Computed values

- C2/m β-Ga₂O₃ with 1.67% Si substitution on the Ga sublattice (6.3×10²⁰ dopants/cm³), periodic array of neutral dopants, site beside 4 O, at the undoped r2SCAN lattice, site symmetry m: DFT (r2SCAN) (remark: not checked against measurements) avg. NN bond length at the Si atom 1.652 Å, shortest nearest-neighbour bond length at the silicon atom 1.645 Å, largest distance from Si to a nearest neighbor 1.659 Å, off-centre displacement of silicon 0.01 Å, average first-nearest-neighbor (1NN) distance at the host site prior to substitution 1.847 Å
- heavily silicon-doped ZnO (P63mc, 2.78% of the zinc replaced, 1.2×10²¹ dopant atoms/cm³), periodic impurity array (q = 0), undoped r2SCAN latt. params., site sym. 3m: DFT (r2SCAN) (remark: not checked against measurements) avg. NN bond length at the Si atom 1.663 Å, shortest nearest-neighbour bond length at the silicon atom 1.662 Å, largest distance from Si to a nearest neighbor 1.663 Å, off-centre displacement of silicon 0.01 Å, average first-nearest-neighbor (1NN) distance at the host site prior to substitution 1.973 Å
- C2/m β-Ga₂O₃ with 2.5% Si substitution on the Ga sublattice (9.5×10²⁰ dopants/cm³), periodic array of neutral dopants, site beside 4 O, at the undoped r2SCAN lattice, site symmetry m: DFT (r2SCAN) (remark: not checked against measurements) avg. NN bond length at the Si atom 1.653 Å, shortest nearest-neighbour bond length at the silicon atom 1.647 Å, largest distance from Si to a nearest neighbor 1.659 Å, off-centre displacement of silicon 0.02 Å, average first-nearest-neighbor (1NN) distance at the host site prior to substitution 1.847 Å
- InAs (space group F-43m) doped with 5.6×10²⁰ cm⁻³ Si occupying 3.12% of the In sublattice, periodically repeated neutral dopants, r2SCAN+rVV10 lattice constants of the pristine host, site symmetry -43m: DFT (r2SCAN) (remark: not checked against measurements) avg. NN bond length at the Si atom 2.418 Å, off-centre displacement of silicon 0.00 Å, average first-nearest-neighbor (1NN) distance at the host site prior to substitution 2.634 Å
- In2O3 (Ia-3) with Si on 6.25% of the In sites (1.9×10²¹ cm⁻³), periodic array of neutral dopants, site beside 6 O, at the undoped r2SCAN lattice, site symmetry -3: DFT (r2SCAN) (remark: not checked against measurements; another form is close in energy, and other methods may prefer it) avg. NN bond length at the Si atom 1.860 Å, off-centre displacement of silicon 0.00 Å, average first-nearest-neighbor (1NN) distance at the host site prior to substitution 2.183 Å, direction-averaged linear strain of the lattice at zero stress -0.707 %, doping-induced linear strain coefficient β (ε = βN) -3.70 Å^3, calculated Eg(strained) − Eg(unstrained) for the dopant-induced lattice strain alone 0.120 eV